First-principles data

We ran ωB97X-D3(BJ) on the reactant complex of the gas-phase abstraction Ta(N(CH3)2)5 + OH → Ta(CH3NCH2)(N(CH3)2)4 + H2O (doublet spin state) and found that its entropy change from the isolated reactants at 298 K and 1 bar is -144.8 J/(mol K), its additional inter-reactant Ta–O bond distance is 2.00 Å, its MBO(Ta–O) for the additional bond between reactants 1 and 2 is 1.09, its sum of Hirshfeld atomic charges Σq over the fragment from reactant 1 is 0.20 e and its α minus β electron population on the first reactant's atoms is 1.00. When the reaction Ba* + 2 F* + 2 CO(g) → Ba vacancy + BaF2(CO)2(g) at a top Ba atom (originally bonded to 7 F) on (111) BaF2 surface (1.48 nm² surface cell) is calculated with RPBE//r2SCAN+rVV10 (remark: not checked against measurements), the net reaction energy per atom removed is 4.06 eV. We ran HISS on a C vacancy defect adjacent to interstitial H in 4H-CSi in P63mc (quasi-cubic C site, spin moment 1 μB in charge state 0 and 0 μB in charge state -1) (remark: such values missed their lab check) and found that its FWHM at 0 K of the luminescence from hole capture by a centre of charge -1 is 0.39 eV. When a C atom (in C3H9Si; bonded to 3 H and Si; one of 3 alike) of the adsorbed product of the step SiMe3(NMe2) → SiMe3* + NMe2* on clean (111) surface of gold (adsorption density 0.86 nm⁻²) is calculated with r2SCAN on r2SCAN+rVV10 geometries (remark: the real surface's full reconstruction is left out; the product may have lower forms), the ground-state Bader charge of C is -0.73 e, the Bader charge on C in the core-hole state, including the charge of the hole is -1.41 e and the Bader electron gain ΔN of the adsorbate in response to core ionization (overestimates the transferred charge) is 0.58. We ran r2SCAN+rVV10//rev-vdW-DF2 on CH3CH2O on the (0001) surface of ruthenium precovered with 4.9 C2H5 species per nm² (surface cell area 1.02 nm²) (remark: the same calculation in rev-vdW-DF2 missed its lab check on clean surfaces; the layer has a lower arrangement that the search missed; the search may have missed a lower arrangement of the layer) and found that its E_form (ref. CH4(g), H2O(g), H2(g)) is 1.09 eV and its change in adsorbate binding energy from the clean surface (positive = weakened, negative = strengthened) is 0.37 eV. When Si on Ga's site next to interstitial F in InGaZnO4 in P2/m (with its cations ordered, net spin 1 μB at charge +1 and 0 μB at charge 0, in a metastable form at charge 0) is calculated with HSE (remark: the same atoms are lower as another defect; such values missed their lab check), the E_rel (q = 0, from the q = +1 geometry) is 2.04 eV. When (Y + V)-doped rutile TiO2 (16-f.u. cell, Ti sites substituted with 1 Y and 1 V) (space group P1, lowest-energy configuration sampled, fully relaxed at zero pressure, a ≤ b in the parent rutile frame) is calculated with r2SCAN+rVV10 (remark: this method missed its lab check; the rutile cell can't hold a distortion that may lower it; the cell is polar, so this may be a frozen ferroelectric's response; undoped rutile TiO2 comes out much too soft), the soft TO mode frequency for E ∥ a is 139 cm^-1, the soft TO mode frequency for E ∥ b is 139 cm^-1, the wavenumber of the soft transverse optical phonon polarised along c is 72 cm^-1, the fractional soft-mode contribution to ε_ion along a is 0.54, the fractional soft-mode contribution to ε_ion along b is 0.36 and the proportion of the ionic dielectric response along c arising from the soft phonon is 0.16. We ran RPBE on Zr/Hf(0001) (single adatom, B step, triangular microfacet) (remark: the same calculation in r2SCAN+rVV10 missed its lab check on barriers; the program warned about an electronic state) and found that its step-descent barrier by hopping, from the upper step edge is 1.355 eV and its exchange barrier for interlayer transport down the step, measured from the upper-edge site is 0.104 eV. When a substitutional Bi impurity adjacent to a substitutional Se impurity in diamond cubic Si in Fd-3m (net magnetization 0 μB (q = +1), 1 μB (q = 0)) is calculated with r²SCAN (remark: it has rearranged away from the named sites), the ΔQ (+1/0) is 0.86 amu^½ Å and the largest shift in atomic position between the relaxed +1 and 0 charge states is 0.08 Å. When one H atom captured in an O vacancy in a-InGaMgO_x (In:Ga:Mg = 1:1:1) is calculated with DD-PBE0 (remark: a learned potential made the glass; not checked against measurements), the site-to-site spread (SD) of the lowest single-jump barrier, metal-site H to OH, q = +1 is 0.31 eV and the SD over sites of the lowest one-hop barrier, H moving among the metal atoms, q = +1 is 0.66 eV. We ran harmonic transition-state theory on r2SCAN+rVV10//rev-vdW-DF2 on the reaction Al(Me-amd)I* → AlI* + Me-amd* on Al/Cu-terminated η2-CuAl(001) (axes b < c < a) (Me-amd: N,N'-dimethylacetamidinate) (remark: the same calculation in rev-vdW-DF2 missed its lab check on barriers; the saddle has no imaginary mode on a rigid slab) and found that its log10 of the rate constant of the forward reaction in s⁻¹ at 200 °C is 2.1, its log10 of the rate constant of the forward reaction in s⁻¹ at 300 °C is 4.1, its log10 of the rate constant of the forward reaction in s⁻¹ at 400 °C is 5.6 and its log10 of the reverse rate coefficient in s⁻¹ per surface site at 300 °C, for unit coverages of the reacting species is 6.9. When polar orthorhombic ZrO2 (space group Pca2_1) with 6.25% of the cations replaced by V and 3.12% of the anions replaced by N (σ = 0, Zr30V2O62N2 SQS (one configuration), lowest path found for P reversal of 32 f.u., no constraint on the path) is calculated with GGA-PBEsol (remark: not checked against measurements), the polarization reversal barrier is 20.5 meV per formula unit.